* Si0.5Ge0.5(100)-(2×1), with one Cl on each dimer atom, recoil ejection of GeCl from the surface, kick along the outward normal to the group GeCl as a whole, which has 3 Ge-Si bonds to the surface and whose Ge lies 2.09 Å below the highest atom, 1.22 nm² cell at 0 K, one trajectory after a recoil of 7.903 eV: r²SCAN molecular dynamics m(GeCl) within the atomic spheres at t = 14.89 fs 0.00 Bohr magnetons, m(GeCl) within the atomic spheres at t = 30.23 fs 0.00 Bohr magnetons, m(GeCl) within the atomic spheres at t = 47.64 fs 0.00 Bohr magnetons, m(GeCl) within the atomic spheres at t = 72.06 fs 0.00 Bohr magnetons, m(GeCl) within the atomic spheres at t = 95.91 fs 0.03 Bohr magnetons, m(GeCl) within the atomic spheres at t = 127.71 fs 0.00 Bohr magnetons